First-principles data

harmonic transition-state theory on r2SCAN+rVV10//rev-vdW-DF2 run on reaction Ir(C2H4)2(Cp)* → Ir(C2H4)(Cp)* + C2H4* on Ir(211) precovered with 4.4 CO per nm², supercell area of 1.82 nm² (remark: the same calculation in rev-vdW-DF2 missed its lab check on clean surfaces' barriers; the barrier may be far too high, as the path may not begin at the reactant's lowest pose; any barrier to entering the layer is left out) finished: log10 of the reaction probability per collision from the gas (300 °C, if the layer doesn't block it) = 0.0
harmonic transition-state theory on r2SCAN+rVV10//rev-vdW-DF2 run on reaction Rh(C2H4)2(acac)* → Rh(C2H4)(acac)* + C2H4* on Rh(111) precovered with 5.7 NH per nm², 1.57 nm² cell, acac: acetylacetonate (remark: the same calculation in rev-vdW-DF2 missed its lab check on clean surfaces' barriers; the barrier may be far too high, as the path may not begin at the reactant's lowest pose; any barrier to entering the layer is left out; DFT didn't follow the whole path; the slab's lower magnetic state isn't used; may be too fast, as any rise to the separated fragments isn't counted) finished: log10 of the reaction probability per collision from the gas (300 °C, if the layer doesn't block it) = -1.2
harmonic transition-state theory on optB88-vdW//rev-vdW-DF2 run on HCOOH* → HCO* + OH* elementary step on ruthenium (0001) with 0.6 p-cymene molecules per square nanometre, 1.59 nm² cell, cymene: p-cymene (remark: the same calculation in rev-vdW-DF2 missed its lab check on clean surfaces' barriers; any barrier to entering the layer is left out) finished: log10 of the reaction probability per collision from the gas (300 °C, if the layer doesn't block it) = -0.1
harmonic transition-state theory on r2SCAN+rVV10//rev-vdW-DF2 run on *CH3CH2I → *C2H5 + *I on (CH3)3CN*-precovered Mo(110), 2.9 (CH3)3CN* nm⁻², supercell area of 1.75 nm² (remark: the same calculation in rev-vdW-DF2 missed its lab check on clean surfaces' barriers; any barrier to entering the layer is left out) finished: log10 of the reaction probability per collision from the gas (300 °C, if the layer doesn't block it) = 0.0